PBE+D3 run on Ag2H2PCl (Amm2) finished: density of states within about 0.2 eV of the Fermi energy = 0.068 states/eV per atom